[optB88-vdW//r2SCAN+rVV10] a-MoO3 with 4.1 OH/nm² (Mo native oxide model), reaction MoCl5 → MoCl4* + Cl* at a full inhibitor layer of butanethiol (bound by BuSH + OH* → C4H9S* + H2O; 4.1 per nm²), less one molecule per cell,, cell footprint 1.46 nm² (remark: not checked against measurements; a structure isn't fully relaxed; from a constrained structure, not a true saddle; may be too low, as electrons probably enter the slab's coarsely sampled conduction band; one patch of a glass that a learned potential made): transition-state level, with the zero of energy at the separated reactants = -0.42 eV, E_a from the adsorbed state = 0.69 eV, inhibitor-induced shift in transition-state energy (inhibited minus uninhibited surface, each at its best site) = 0.46 eV
[r²SCAN] amorphous In-Ga mixed oxide with a molar In-to-Ga ratio of 2:1, 108 O atoms, pristine, quenched model 2 (remark: not checked against measurements; a learned potential made the glass): average initial-state O 1s binding energy shift of the 22 atoms bonded to 2 In and 1 Ga, relative to the average over all O atoms = -0.16 eV, average initial-state O 1s binding energy shift of the 15 atoms bonded to 2 In and 2 Ga, relative to the average over all O atoms = 0.16 eV, O 1s XPS binding energy shift from the all-O average (initial-state approximation, mean of the 11 sites coordinated to 3 In) = -0.29 eV, average initial-state O 1s binding energy shift of the 33 atoms bonded to 3 In and 1 Ga, relative to the average over all O atoms = 0.17 eV, O 1s XPS binding energy shift from the all-O average (initial-state approximation, mean of the 12 sites coordinated to 4 In) = -0.03 eV, average initial-state O 1s binding energy shift of the 11 atoms bonded to 1 In and 2 Ga, relative to the average over all O atoms = -0.05 eV